1. zirconium nitride (ZrN) (space group No. 225), (110)[1-10] shear at a constant hydrostatic pressure of 8 GPa, other stress components relaxed, stress and strain relative to the hydrostatic state: r²SCAN true shear stress (at 1.4% shear strain) 3.38 GPa, true shear stress (at 3.5% shear strain) 8.47 GPa, true shear stress (at 7% shear strain) 16.8 GPa, true shear stress (at 10.5% shear strain) 23.9 GPa
2. vacuum-separated HfO2 (001) slab containing 6 cation layers and constructed from the monoclinic structure (space group P21/c), 2x1 cell, bare film, Dy-doped at 2 Hf sites with 1 O vacancy, cell area 53 Å², dopants in the 2nd cation layer: LDA on r2SCAN+rVV10 geometries (remark: the same calculation in r2SCAN+rVV10 missed its lab check; includes a lasting rearrangement of the host) segregation energy from the film's middle (negative if favorable) -0.419 eV per Dy
3. sulfur at the Σ7 (0001) twist grain boundary in hexagonal close-packed ruthenium, 1 solute atom per 1.33 nm²: RPBE (remark: only its sign in r2SCAN was checked against measurements) Rice-Wang change in the work of separation per solute atom (negative if embrittling) (solute left where the cleavage finds it) -1.66 eV
4. monoclinic hafnium oxide, S_O–Sn_Hf complex, charge 0, on the O site with 3 Hf at 2.04 to 2.14 Å, atom: Hf with 6 O at 2.04 to 2.28 Å and 1 S at 2.52 Å, 2.5 Å from the defect: r2SCAN ΔSCF (remark: such values missed their lab check, which had only other elements; the frozen core may make Hf's shifts 10 to 20% too large) core-level Hf 4f binding-energy shift (relative to the perfect crystal) -0.20 eV, initial-state part of the Hf 4f shift (relative to the perfect crystal) -0.07 eV, final-state (screening) part of the Hf 4f shift (relative to the perfect crystal) -0.13 eV
5. disilicon dinitride oxide (Si2N2O) (space group No. 36), Bi_Si, charge 0, spin 1/2, about C1 symmetry, nucleus: N with 2 Si at 1.68 Å and 1 Bi at 2.11 Å, 3.95 Å from the atom with the most spin: HSE isotropic ¹⁴N hyperfine coupling a 43.2 MHz, axial ¹⁴N hyperfine coupling b (A∥ = a + 2b) 12.5 MHz, quadrupole coupling eQVzz/h of ¹⁴N -2.57 MHz, field-gradient asymmetry η 0.73, net spin on the atom (in its Voronoi cell) 0.230 electrons, net s spin on the atom (in its PAW sphere) 0.017 electrons
6. Si(100)-(2×1):H with one H per dimer atom, etch step (*Si)2(*SiH)SiH + H2O2(g) → (*Si)(*SiH)SiH(OH) + *Si(OH) (H2O2 breaking the Si-Si back bond; doped with P; P in place of a subsurface Si, two bonds from the site), 1.18 nm² slab model: HSE06-D3(BJ)//r2SCAN+rVV10 (remark: not checked against measurements; a state is metallic, and so sensitive to the k-mesh; for very heavy doping, and the dopant's effect is uncertain by about 0.1 eV; its electronic state is in doubt) reaction energy (from the separated reactants to the product) -3.91 eV
7. SiBrCH3 adsorbed on Mo/Si-terminated tetragonal MoSi2(110): rev-vdW-DF2 (remark: this method missed its lab check; some starts fell apart, so it may be short-lived) formation energy (against CH4(g), SiH4(g), HBr(g) and H2(g)) -1.63 eV
8. single Cr atom adsorbed on Rh(100): transition-state theory on RPBE with r2SCAN+rVV10's prefactor (remark: the same calculation in r2SCAN+rVV10 missed its lab check on barriers; functionals disagree on its spin) rate per path of hopping in the easiest direction (25 °C) 150 s⁻¹, rate per path of hopping in the easiest direction (100 °C) 18000 s⁻¹, rate per path of hopping in the easiest direction (250 °C) 4.3e+06 s⁻¹, rate per path of hopping in the easiest direction (400 °C) 9.1e+07 s⁻¹
9. fluorinated monoclinic ZrO2(-111), with 18.0 F per nm², reaction Zr(SCH3)4* → Zr vacancy + Zr(SCH3)4(g) at a top Zr atom (originally bonded to 6 F; already out on the surface, 6.4 Å from its lattice site), in a rebuilt form of the surface, 1.33 nm² cell: rev-vdW-DF2//r2SCAN+rVV10 (remark: not checked against measurements; a state may be metastable; includes a rearrangement of the surface; the surface has many rebuilt forms, and lower ones may exist; the surface is metastable, as it has a lower form) desorption energy of the etch product 3.15 eV
10. BiSbTe3 (space group No. 10), Br_Te, site 1e of an ordered alloy, neighbours 2×Sb and 4×Bi, ⟨d⟩ = 3.23 Å, all Δμ = 0 (elemental references): HSE (remark: an unsure finite-size correction; not checked against measurements) formation energy with Fermi level in mid gap -0.54 eV, most stable charge with Fermi level in mid gap 1 e, formation energy with Fermi level at valence band top (charge +1) -0.86 eV
11. amorphous In-Ga-Zn oxide (In:Ga:Zn = 1:3:6), O atom (bonded to 1 Ga and 3 Zn; to 1 Ga and 2 Zn without the defect; 3.26 Å from the defect) at an O vacancy holding two H (charge +2; as one H on metal and a hydroxyl; the missing O was bonded to 4 Zn; nearest metals Zn at 1.8 Å, Zn at 2.1 Å, Zn at 2.7 Å, Zn at 2.9 Å and Ga at 3.5 Å): r²SCAN (remark: not checked against measurements; a learned potential made the glass; without the cell's charged background, about 0.2 eV higher per unit of positive charge; with the core hole its sign may differ) initial-state O 1s binding-energy shift (relative to its element's mean in the defect-free film) 0.65 eV, initial-state O 1s binding-energy shift (relative to the same atom without the defect) 0.98 eV
12. β-silicon nitride, C_N–Si_N complex, charge +1, spin 1/2, on the N site with 3 Si at a mean 1.73 Å and the N site with 3 Si at a mean 1.73 Å, about C1 symmetry, nucleus: Si with 3 N at 1.70 to 1.72 Å and 1 Si at 2.21 Å, 2.21 Å from the atom with the most spin: HSE (remark: this charge is never the stable one; the isotropic part lacks core polarization) principal ²⁹Si hyperfine value (smallest in size) -23.6 MHz, principal ²⁹Si hyperfine value (middle in size) -23.9 MHz, principal ²⁹Si hyperfine value (largest in size) -39.8 MHz